Relaxed structures from a DFT study of the reaction Ru(PhEt)(chd)* + O* → Ru(cyclo[CH2CHCHCHCHCH])(PhEt)* + OH* on Ru(10-15) precovered with 5.9 O per nm²

They can include metastable forms and reference structures, such as a clean host or a free molecule. Learned potentials proposed many of the starting structures, and made any amorphous part.

A slab (O10Ru100), relaxed in rev-vdW-DF2 with the first 50 atoms held:
110
Lattice="14.2115 0 0 -6.4626 11.9131 0 0 0 25" pbc="T T F"
Ru 7.378 0.919 6
Ru 6.086 3.301 6
Ru 4.793 5.684 6
Ru 3.501 8.067 6
Ru 2.208 10.449 6
Ru 0.273 0.148 6.134
Ru -1.02 2.53 6.134
Ru -2.312 4.913 6.134
Ru -3.605 7.296 6.134
Ru -4.897 9.678 6.134
Ru 4.793 1.058 6.803
Ru 3.501 3.441 6.803
Ru 2.208 5.824 6.803
Ru 0.916 8.206 6.803
Ru -0.377 10.589 6.803
Ru 11.899 0.287 6.937
Ru 10.607 2.67 6.937
Ru 9.314 5.053 6.937
Ru 8.022 7.435 6.937
Ru 6.729 9.818 6.937
Ru 2.208 1.198 7.607
Ru 0.916 3.581 7.607
Ru -0.377 5.963 7.607
Ru -1.669 8.346 7.607
Ru -2.962 10.729 7.607
Ru 9.314 0.427 7.741
Ru 8.022 2.81 7.741
Ru 6.729 5.192 7.741
Ru 5.437 7.575 7.741
Ru 4.144 9.957 7.741
Ru -0.377 1.338 8.411
Ru -1.669 3.72 8.411
Ru -2.962 6.103 8.411
Ru -4.254 8.485 8.411
Ru -5.547 10.868 8.411
Ru 6.729 0.567 8.544
Ru 5.437 2.949 8.544
Ru 4.144 5.332 8.544
Ru 2.852 7.714 8.544
Ru 1.559 10.097 8.544
Ru 11.25 1.477 9.214
Ru 9.957 3.86 9.214
Ru 8.665 6.242 9.214
Ru 7.372 8.625 9.214
Ru 6.08 11.008 9.214
Ru 4.144 0.706 9.348
Ru 2.852 3.089 9.348
Ru 1.559 5.471 9.348
Ru 0.267 7.854 9.348
Ru -1.026 10.237 9.348
Ru 8.668 1.608 10.013
Ru 7.378 4.007 10.03
Ru 6.077 6.389 10.002
Ru 4.791 8.769 10.014
Ru 3.479 11.147 9.998
Ru 1.555 0.852 10.112
Ru 0.284 3.215 10.146
Ru -1.021 5.618 10.111
Ru -2.314 8.005 10.115
Ru -3.603 10.357 10.111
Ru 6.076 1.748 10.804
Ru 4.764 4.135 10.803
Ru 3.469 6.502 10.796
Ru 2.196 8.91 10.808
Ru 0.915 11.288 10.784
Ru 13.132 0.979 10.927
Ru 11.853 3.347 10.938
Ru 10.579 5.724 10.949
Ru 9.296 8.109 10.924
Ru 7.991 10.521 10.955
Ru 3.524 1.929 11.632
Ru 2.179 4.292 11.636
Ru 0.898 6.628 11.61
Ru 6.743 8.275 11.682
Ru -0.402 9.043 11.662
Ru -1.67 11.403 11.655
Ru 10.653 1.166 11.786
Ru 9.314 3.518 11.797
Ru 7.965 5.934 11.799
Ru 5.451 10.623 11.83
Ru -0.414 4.454 12.307
Ru -1.717 6.786 12.318
Ru -4.243 11.476 12.339
Ru 0.852 2.037 12.444
Ru -3.046 9.155 12.352
Ru 5.465 5.991 12.474
Ru 4.139 8.432 12.461
Ru 6.811 3.73 12.604
Ru 7.929 1.351 12.663
Ru 2.854 10.648 12.692
Ru 11.355 4.598 13.105
Ru 10.034 6.963 13.107
O 2.522 1.284 13.249
Ru 12.55 2.252 13.156
Ru 8.696 9.388 13.164
Ru 0.326 10.977 13.212
Ru 5.513 1.372 13.321
Ru 1.51 8.605 13.3
Ru 7.396 11.6 13.291
O 9.637 0.584 13.407
Ru 4.174 3.855 13.369
Ru 2.914 6.177 13.363
O 8.449 3.045 13.577
O 7.063 5.5 13.593
O 4.571 10.084 13.58
O -0.155 1.483 14.125
O 4.733 2.374 14.611
O 1.898 7.389 14.588
O 7.734 10.183 14.562
O 3.322 4.904 14.708
